Computed values

m-HfO2, interstitial lithium atom neighboring a substitutional lanthanum impurity at the hafnium site, charge +2, spin 1, about C1 symmetry, nucleus: Hf with 7 O at 2.04 to 2.20 Å and 1 Li at 2.51 Å, 2.08 Å from the atom with the most spin by DD-PBE0 on HSE06 geometries → site spin magnetisation (Voronoi-cell integration) -0.019 electrons